Simulation summary

formula, space group, system, theory, maximum n-type thermoelectric figure of merit at 900 K (κL scaled from 300 K)
LaGaOSe2, "Pca2_1, #29", -, "derived from AMSET without the carriers' screening of phonons (r2SCAN's bands fitted to HSE06's, with spin-orbit coupling), and from the phonons' Boltzmann equation (r2SCAN)", 0.112
sodium orthoantimonate, "P2/c, #13", -, "derived from AMSET without the carriers' screening of phonons (r2SCAN's bands fitted to HSE06's, with spin-orbit coupling), and from the phonons' Boltzmann equation (r2SCAN)", 0.119
Ba2AgScO4, "P4/mmm, #123", -, "derived from AMSET without the carriers' screening of phonons (r2SCAN's bands fitted to HSE06's, with spin-orbit coupling), and from the phonons' Boltzmann equation (r2SCAN)", 0.248
NaMg4P3, "R-3m, #166", -, "derived from AMSET without the carriers' screening of phonons (r2SCAN's bands fitted to HSE06's, with spin-orbit coupling), and from the phonons' Boltzmann equation (r2SCAN+rVV10)", 0.896
copper barium tin sulfide, "P3_121, #152", -, "derived from AMSET without the carriers' screening of phonons (r2SCAN's bands fitted to HSE06's, with spin-orbit coupling), and from the phonons' Boltzmann equation (r2SCAN+rVV10)", 0.446
Zn3In2Te6, R3, -, "derived from AMSET without the carriers' screening of phonons (r2SCAN's bands fitted to HSE06's, with spin-orbit coupling), and from the phonons' Boltzmann equation (r2SCAN+rVV10)", 0.492
Mg2SnGeN4, "Pc, #7", "temperature: 900, bands: hse06, carriers: electrons, doping: 19", "derived from AMSET without the carriers' screening of phonons (r2SCAN's bands fitted to HSE06's, with spin-orbit coupling), and from the phonons' Boltzmann equation (r2SCAN)", 0.028
MgSb2Te4, "R-3m, #166", -, "derived from AMSET without the carriers' screening of phonons (r2SCAN's bands fitted to HSE06's, with spin-orbit coupling), and from the phonons' Boltzmann equation (r2SCAN+rVV10)", 1.41
lead metastannate, "R-3, #148", -, "derived from AMSET without the carriers' screening of phonons (r2SCAN's bands fitted to HSE06's, with spin-orbit coupling), and from the phonons' Boltzmann equation (r2SCAN+rVV10)", 0.21
Ba2BiInS5, "Cmc2_1, #36", -, "derived from AMSET without the carriers' screening of phonons (r2SCAN's bands fitted to HSE06's, with spin-orbit coupling), and from the phonons' Boltzmann equation (r2SCAN+rVV10)", 0.504
LiCuIn2Se4, "I-4, #82", -, "derived from AMSET without the carriers' screening of phonons (r2SCAN's bands fitted to HSE06's, with spin-orbit coupling), and from the phonons' Boltzmann equation (r2SCAN)", 0.298
BiSc3S6, "P2_1/m, #11", -, "derived from AMSET without the carriers' screening of phonons (r2SCAN's bands fitted to HSE06's, with spin-orbit coupling), and from the phonons' Boltzmann equation (r2SCAN+rVV10)", 0.107
BiZn2VO6, "P-1, #2", -, "derived from AMSET without the carriers' screening of phonons (r2SCAN's bands fitted to HSE06's, with spin-orbit coupling), and from the phonons' Boltzmann equation (r2SCAN)", 0.163
ZrSnO4, "Cmmm, #65", -, "derived from AMSET without the carriers' screening of phonons (r2SCAN's bands fitted to HSE06's, with spin-orbit coupling), and from the phonons' Boltzmann equation (r2SCAN)", 0.0218
ZnGaAsS, "R3m, #160", -, "derived from AMSET without the carriers' screening of phonons (r2SCAN's bands fitted to HSE06's, with spin-orbit coupling), and from the phonons' Boltzmann equation (r2SCAN)", 0.126
dolomite-type MgSn(BO3)2, -, -, "derived from AMSET without the carriers' screening of phonons (r2SCAN's bands fitted to HSE06's, with spin-orbit coupling), and from the phonons' Boltzmann equation (r2SCAN+rVV10)", 0.0312
zinc aluminate spinel, "Fd-3m, #227", -, "derived from AMSET without the carriers' screening of phonons (r2SCAN's bands fitted to HSE06's, with spin-orbit coupling), and from the phonons' Boltzmann equation (r2SCAN)", 0.0207
CdBeS2, "I-42d, #122", -, "derived from AMSET without the carriers' screening of phonons (r2SCAN's bands fitted to HSE06's, with spin-orbit coupling), and from the phonons' Boltzmann equation (r2SCAN)", 0.118
indium gallium zinc oxide, "R3m, #160", -, "derived from AMSET without the carriers' screening of phonons (r2SCAN's bands fitted to HSE06's, with spin-orbit coupling), and from the phonons' Boltzmann equation (r2SCAN)", 0.0361
Zn2TeS, "R3m, #160", -, "derived from AMSET without the carriers' screening of phonons (r2SCAN's bands fitted to HSE06's, with spin-orbit coupling), and from the phonons' Boltzmann equation (r2SCAN+rVV10)", 0.158